compound	symmetry	system	theory	remark	result
cubic InP	F-43m	germanium on a phosphorus site at an antiphase domain boundary lying on (110), translated along the interface relative to the ideal geometry, total charge -1	PBEsol on r2SCAN geometries	not checked against measurements; the reference site may not be converged	ΔE<sub>seg</sub> (site adjacent to the fault plane, nearest position, negative = segregation favored) -0.367 eV
cubic Au	Fm-3m	Ru replacing Au at the peak of the γ-surface path for a 1/6[11-2] displacement on (111)	DFT (r2SCAN)	not checked against measurements	ΔE<sub>seg</sub> (site adjacent to the fault plane, nearest position, negative = segregation favored) 0.107 eV; minimum segregation energy among sites near the fault, negative if attractive 0.010 eV; change in fault energy per 1% of sites, estimated for a dilute random solid solution 5.3 mJ/m²